First-principles data

According to DFT (r2SCAN), tetragonal Zn$_2$Co$_3$Hf (space group P4/mmm) (in the VCo$_3$Zn$_2$ lattice) (remark: without LO-TO splitting) has a highest Γ-point phonon frequency of 293 cm-1.
At the MACE-MPA-0 (machine-learned potential) level, orthorhombic MgCaSeS (space group Amm2) (uniaxial strain ε = -2.4% along [010]) (remark: without LO-TO splitting) shows a highest Γ-point phonon frequency of 322 cm-1.
According to DFT (r2SCAN), monoclinic Ga$_2$Cu$_4$Pt$_5$Ni (space group C2/m) (under an applied pressure of 4 GPa) (remark: without LO-TO splitting) has a highest Γ-point phonon frequency of 248 cm-1.
At the PBE0-1/3+SOC level, tetragonal Zn$_4$MgTe$_5$ (space group I-4m2) (remark: without LO-TO splitting) shows a highest Γ-point phonon frequency of 300 cm-1.
According to DFT-PBEsol, RbCdSbBr3Cl3 (space group P1) (remark: without LO-TO splitting) has a highest Γ-point phonon frequency of 226 cm-1.
According to hybrid DFT (HSE06), rhombohedral Al$_2$In$_2$Sc$_3$N$_7$ (space group R-3m) ((0001) in-plane biaxial strain of +2%) (remark: without LO-TO splitting) has a highest Γ-point phonon frequency of 706 cm-1.
At the DFT (r2SCAN) level, trigonal LaTiBiO6 (space group P312) (cell parameters taken from LaZrBiO6) (remark: without LO-TO splitting) shows a highest Γ-point phonon frequency of 598 cm-1.
At the DFT (r2SCAN) level, tetragonal NiPtCo$_2$Mo$_2$ (space group P4/mmm) (in the Fe$_2$Co$_2$PtNi lattice) (remark: without LO-TO splitting) shows a highest Γ-point phonon frequency of 304 cm-1.
At the DFT (r2SCAN) level, tetragonal Sb$_2$CrO$_2$Se$_3$ (space group I4/mmm) (remark: without LO-TO splitting) shows a highest Γ-point phonon frequency of 432 cm-1.
According to hybrid DFT (HSE06), L21 GaIr$_2$Mn (remark: without LO-TO splitting) has a highest Γ-point phonon frequency of 263 cm-1.
According to DFT-PBEsol, Rb4STe (space group R-3m) (remark: without LO-TO splitting) has a highest Γ-point phonon frequency of 160 cm-1.
At the hybrid DFT (HSE06) level, rhombohedral Bi$_2$HfBa (space group R-3m) ((0001) in-plane biaxial strain of -2%) (remark: without LO-TO splitting) shows a highest Γ-point phonon frequency of 134 cm-1.
According to DFT (r2SCAN), tetragonal SnIn (space group P4/mmm) (uniaxial strain ε = -2% along [100]) (remark: doubtful: the k-mesh, or the interpolation on it, may be too coarse; without LO-TO splitting) has a highest Γ-point phonon frequency of 82 cm-1.
According to PET-OMat-S (machine-learned potential), VIr2Zn (space group P4/mmm) (+1% biaxial strain in the (001) plane) (remark: without LO-TO splitting) has a highest Γ-point phonon frequency of 272 cm-1.
At the MACE-MPA-0+D3(BJ) (machine-learned potential) level, monoclinic ruthenium tetraoxide (space group C2/c) (under an applied pressure of 1.5 GPa) (remark: without LO-TO splitting) shows a highest Γ-point phonon frequency of 939 cm-1.
According to rVV10, rhombohedral GaSb$_3$STe$_5$ (space group R3m) (under an applied pressure of 1 GPa) (remark: without LO-TO splitting) has a highest Γ-point phonon frequency of 202 cm-1.